Calculated properties

rev-vdW-DF2//PBE0-D3(BJ) gives the gas-phase reaction MoOF2 → MoOF + F an enthalpy of reaction at 298 K of 575.0 kJ mol⁻¹.

r2SCAN with semicore states gives an In atom (bonded to 6 O at 2.07 to 2.25 Å) in low-density amorphous structure of InGaZnO4 at 5.53 grams per cubic centimetre (quenched structure 5, no defects) (remark: such values missed their lab check, which had only other elements; a learned potential made the glass; the sign means little, as η is near 1) a ¹¹⁵In C_Q of -165 MHz.

ωB97M-V//ωB97X-D3(BJ) predicts that the gas-phase electron-impact dissociative ionization SnH2(C2H4) + e⁻ → H⁺ + SnH(C2H4) + 2e⁻ (remark: not checked against measurements) has a thermochemical threshold at 0 K of 16.06 eV.

r2SCAN gives an additional O atom in a-Ru70Ta30 (mean of the supercells, without zero-point correction) (remark: not checked against measurements; a most stable site has a host atom moved to another place, and a lower one may have been missed; a learned potential made the glass) a solution energy per atom at the most stable site relative to triplet O2 gas of -2.75 eV.

ωB97M-V without VV10//ωB97X-D3(BJ) predicts that gaseous WO2(OMe) (name: methoxodioxotungsten) (remark: not checked against measurements) has a mean static electronic polarizability volume α′ of 9.30 Å^3.

optB86b-vdW predicts that a 5-layer stack of BN in Ab Ba Cb Ba Ab stacking (sites lettered from the bottom, anions in capitals) (remark: not checked against measurements) has a valence-band maximum (VBM) vs. vacuum above the slab of -5.913 eV and an energy of the conduction band bottom with the top-side vacuum level set to zero of -1.723 eV.

r2SCAN predicts that substitutional F at the O site in a-InGaZnO with In:Ga:Zn = 10:1:1 (q = +1, μ3-fluoride, In–F = 2.22, 2.26, 2.35 Å) (remark: a learned potential made the glass) has a highest defect-mode frequency in the harmonic, fixed-host approximation of 322 cm-1 and a Bader charge q_Bader of that F of -0.80 e.

ωB97M-V//ωB97X-D3(BJ) predicts that gaseous Ni(dmamp)⁻ (triplet, anion of: (1-dimethylamino-2-methyl-2-propoxo)nickel) (remark: the singlet is spin-contaminated, so the true gap is probably about twice this; a ground state's spin is unsure) has an electronic energy difference (singlet minus triplet) of 0.14 eV.

r2SCAN+rVV10 gives an inhibitor layer of trimethoxy(propyl)silane (bound by Si(nPr)(OMe)3 → SiC6H15O3* + ½ H2) on clean Cu(111) (1.48 nm² supercell, coverage of 0.7 molecules/nm²) (remark: this layer may not form) an average carbon–copper distance for the bonds that attach the adsorbate to the surface of 2.03 angstrom, an average oxygen–copper distance for the bonds that attach the adsorbate to the surface of 2.19 angstrom, a mean qB of the largest adsorbed fragment of each molecule of -0.37 e and a change in the surface-normal dipole moment per cell compared with the uninhibited surface, positive if its positive end is on the vacuum side of 0.89 e Å.

r2SCAN predicts that an O atom (bonded to 1 In and 3 Zn; 3.78 Å from the defect) at interstitial H (charge -1; as a hydroxyl; nearest metals Zn at 2.0 Å, Zn at 2.2 Å, Zn at 2.6 Å, In at 2.6 Å and Zn at 2.7 Å) in a-In-Zn-O (cation ratio In:Zn = 1:3) (remark: not checked against measurements; a learned potential made the glass; it may ionize in a larger cell; metals trap two of the electrons, and in HSE06 such forms are almost never as stable as charge +1; without the cell's charged background, about 0.2 eV higher per unit of positive charge; with the core hole its sign may differ) has an initial-state chemical shift of the O 1s binding energy from its mean in the defect-free film of -0.13 eV and an O 1s binding energy shift in the initial-state approximation, relative to the same atom without the defect of -0.07 eV.

PBEsol ΔSCF on r2SCAN+rVV10 geometries predicts that a surface Ru atom (bonded to 6 Al and 4 Ru, and to S of the adsorbate; 0.1 Å above the adsorbate-free surface's top heavy atom; one of 2 alike) beside intact adsorbed BuSH on clean RuAl(110) slab (adsorbed at a surface density of 1.00 × 10¹⁴ per cm²) (remark: its lab check passed, but had no case like this; at best metastable, as a reacted form is lower) has a Ru 3d5/2 binding energy shift relative to the substrate peak of 0.20 eV.

B3LYP-D4/C-PCM gives the aqueous cleavage of the P-O bond of [PH(O)2-OCH2CH3]⁻ by acid hydrolysis with H3O⁺ (explicit solvation by 3 extra waters, 1 molar etchant, direct channel, not via an adduct) (remark: this method missed its lab check) a free-energy increase ΔG at 25 °C between the two states identified by ωB97M-V as setting the barrier of 104.8 kJ mol⁻¹.

HSE06 on r2SCAN geometries predicts that a Zn atom (bonded to 4 O; 3.28 Å from the defect) at an O vacancy holding one H (charge +1; as H on metal; the missing O was bonded to 2 In and 2 Zn; nearest metals Zn at 2.0 Å, In at 2.2 Å, In at 2.2 Å, Zn at 2.5 Å and Zn at 3.5 Å) in amorphous In-Ga-Zn-O (In:Ga:Zn = 2:1:1) (remark: such values missed their lab check; a learned potential made the glass) has an electric quadrupole interaction constant C_Q(⁶⁷Zn) of 14.2 MHz.

HSE06 gives Cu_{Hf} in monoclinic HfO2 (P21/c) (Δμi = 0 for all elements, relative to the elemental phases) (remark: a hybrid suits this metal reservoir poorly; not checked against measurements) a defect formation energy at the valence band maximum (q = -2) of 14.96 eV and a defect formation energy at the valence band maximum (q = -3) of 19.35 eV.

rev-vdW-DF2 gives CH3C(C)(CH3)NH2 on the (111) surface of nickel a q_Bader(ads) of -0.27 e, a work function change upon adsorption at one adsorbate per 0.85 nm² of -1.35 eV and a wavenumber of the stiffest harmonic adsorbate mode of 3418 cm-1.

transition-state theory on r2SCAN+rVV10 predicts that MoCl5 adsorbed on a full inhibitor layer of diethyl disulfide (bound by Et2S2 → 2 C2H5S*; 2.7 per nm²), less one molecule per cell, on clean W(110) (surface cell area 1.48 nm², p = 10 Pa) (remark: not checked against measurements; the inhibitors move aside, over an unknown barrier; with estimated vibrations) has a log10(θ) at adsorption-desorption equilibrium for the intact molecule, 400 °C, reactions ignored of 0.0.

transition-state theory on optB88-vdW//r2SCAN+rVV10 gives bis(dimethylamino)dimethylsilane adsorbed on AlN(0001) with 3/4 ML NH2 and 1/4 ML NH3 on the top-layer Al atoms (surface cell area 1.00 nm², p = 10 Pa) (remark: not checked against measurements; the polar slab has an unscreened field) a log10(θ) at adsorption-desorption equilibrium for the intact molecule, 250 °C, reactions ignored of -7.2.

a mean-field microkinetic model on optB88-vdW//rev-vdW-DF2 (worse than guessing on published processes) predicts that the (EtCp)Rh(COD)/N2O thermal ALD process for Rh on Rh(111) (doses: 10 Pa for 2 s then 100 Pa for 10 s, with 5 s purges, cod: 1,5-cyclooctadiene) (remark: this model missed its lab check; the model has no sink for the precursor's carbon, so any that stays limits growth; no growth of Rh, with solid C favoured; that may be false, as this functional puts deposition too far uphill) has a net Rh deposition per ALD cycle at 100 °C of 0.00 atoms/nm².

r2SCAN gives Zn_{C} in diamond (C) (remark: this charge state isn't settled) a net atomic charge of Zn from Bader analysis, defect charge state +1 of 0.94 e.

PBEsol ΔSCF on r2SCAN+rVV10 geometries gives a C atom (in C6H15O3Si; bonded to 3 H and C; one of 3 alike) of the adsorbed product of the step O-H* + Si(OEt)4 → O-Si(OEt)3* + EtOH on amorphous SiO2 with 4.1 OH per nm² (coverage 0.69 per nm²) (remark: not checked against measurements; one small patch, and a learned potential made the glass; the surface is metastable, as it has a lower form; the product may have lower forms) a core-level C 1s binding-energy shift (relative to C bonded to 3 H and C in gaseous Si(OEt)4) of -0.17 eV.

ωB97M-V//ωB97X-D3(BJ) gives the WO2(NH2) + NH2 dissociation channel of the isolated WO2(NH2)2 molecule (remark: not checked against measurements) a BDE at 0 K of 4.30 eV.

HISS predicts that the •Ge≡Ge3 defect near the HfO2/Ge(001) interface (0.7 Å into the Ge from interface 2, the lower (001) face of Ge against HfO2, total charge +1, reaction: Ge-H + H on an anion → bare Ge + H2) (remark: one path at one site in one model; the end was held apart, and is no minimum; the H2 is bound to the site; not checked against measurements) has a ΔE = E_final − E_initial of 2.66 eV.

ωB97X-D3(BJ) predicts that gaseous Mg(iPr)Cl (name: chloro(isopropyl)magnesium) has a distance between the central Mg atom and a coordinating C atom of 2.088 angstrom, a d(Mg–Cl) of 2.193 angstrom and a θ(C–Mg–Cl) of 179 deg.

PBEsol gives Ti-alloyed polar Pca2₁ Hf0.5Zr0.5O2 with Ti on 12.5% of cation sites ((111) film with εxx = εyy = 0% in the film plane, one quasirandom Hf14Zr14Ti4O64 supercell, monodomain, index 1 for the long axis, index 3 for the polarization direction relative to fluorite) (remark: not checked against measurements) an elastic stiffness coefficient c11 (Voigt notation) of 293 GPa, an elastic stiffness coefficient c22 (Voigt notation) of 364 GPa, an elastic stiffness coefficient c33 (Voigt notation) of 354 GPa, an elastic stiffness coefficient c23 (Voigt notation) of 109 GPa, an elastic stiffness coefficient c13 (Voigt notation) of 71 GPa and an elastic stiffness coefficient c12 (Voigt notation) of 106 GPa.

CCSD(T)//PBE0-D3(BJ) gives the gas-phase reaction MoOCl → MoO + Cl an enthalpy of reaction at 298 K of 462.1 kJ mol⁻¹.

rev-vdW-DF2 predicts that the reaction Ru(PhEt)(chd)* → Ru(chd)* + PhEt* on Ru(0001) precovered with 0.6 PhEt per nm² (1.59 nm² cell, PhEt: ethylbenzene, chd: 1,3-cyclohexadiene) (remark: this method missed its lab check on clean surfaces' barriers; any barrier to entering the layer is left out; DFT didn't follow the whole path) has a saddle-point energy with respect to the gaseous reactant of -0.62 eV.

scalar-relativistic r2SCAN gives a neutral Rb atom interacting with a neutral In atom in vacuum (most stable electronic state found) a splitting between the two lowest-energy electron configurations found (R = 0.7 Å) of 0.70 eV, a splitting between the two lowest-energy electron configurations found (R = 2 Å) of 0.97 eV, a splitting between the two lowest-energy electron configurations found (R = 2.2 Å) of 0.92 eV, a splitting between the two lowest-energy electron configurations found (R = 2.4 Å) of 0.67 eV, a splitting between the two lowest-energy electron configurations found (R = 2.6 Å) of 0.39 eV and a splitting between the two lowest-energy electron configurations found (R = 2.8 Å) of 0.13 eV.

DLPNO-CCSD(T)/CBS//B3LYP-D4 plus ωB97M-V/SMD solvation with no outer waters predicts that the aqueous equilibrium [Au(H2O)4]³⁺ + Cl⁻ ⇌ [AuCl(H2O)3]²⁺ + H2O (remark: the same calculation in ωB97M-V/SMD missed its lab check; the method's mean absolute error on like measurements is 9.5 log units) has a log10 of the association constant at 25 °C of 31.4.

RPBE//rev-vdW-DF2 predicts that H transfer to the surface (SiH4* → SiH3* + H*) on the Si-terminated (112) slab of tetragonal MoSi2 with a preadsorbed O layer of 12.1 atoms nm⁻² (simulation cell of 1.24 nm² in the surface plane) (remark: the surface itself rearranges; the layer has a lower arrangement that the search missed; the barrier may be too high, as the path starts above the reactants' lowest state; the layer rearranges into a higher form than its reference, and a lower one may exist; may include a further rebuilding of the surface) has an intrinsic activation energy of the surface step, from the adsorbed reactant of 1.11 eV and a reverse barrier referenced to the products adsorbed separately of 1.02 eV.

r2SCAN predicts that an In atom (bonded to 5 O; 3.79 Å from the defect) at an O vacancy holding one H (charge -1; as H on metal; the missing O was bonded to 2 Ga and 1 Zn; nearest metals Ga at 1.8 Å, Zn at 1.9 Å, Ga at 2.7 Å, Ga at 3.1 Å and Ga at 3.4 Å) in amorphous In-Ga-Zn-O (In:Ga:Zn = 1:1:4) (remark: not checked against measurements; a learned potential made the glass; it may ionize in a larger cell; metals trap two of the electrons, and in HSE06 such forms are almost never as stable as charge +1; without the cell's charged background, about 0.2 eV higher per unit of positive charge; with the core hole its sign may differ) has an initial-state chemical shift of the In 1s binding energy from its mean in the defect-free film of -0.61 eV and an In 1s binding energy shift in the initial-state approximation, relative to the same atom without the defect of -0.03 eV.

optB88-vdW//rev-vdW-DF2 predicts that acac ligand loss from Al(CH3CH(CH2)CH3)2(acac)* to give Al(CH3CH(CH2)CH3)2* and acac* on the Al/Co termination of CoAl(110) (acac: acetylacetonate) (remark: the same calculation in rev-vdW-DF2 missed its lab check; the program warned about an electronic state; DFT didn't follow the whole path) has an intrinsic activation energy of the surface step, from the adsorbed reactant of 0.94 eV and a saddle-point energy with respect to the gaseous reactant of -1.14 eV.

PBE0-D3(BJ)/SMD//B3LYP-D4 gives the Si(NH2)F2-NHSiH3 + H3PO4 reaction in water (Si–N bond breaking, silicon nitride cluster model) (microsolvated by 3 extra waters, 1 mol/L etchant, associative route, not the most favorable path found) (remark: this method missed its lab check; the vibrations don't confirm a saddle; ωB97M-V's Si-N barriers are far below those from measured etch rates) a maximum Gibbs energy rise from the reactants or any minimum to a later transition state at 25 °C of 41.7 kJ mol⁻¹.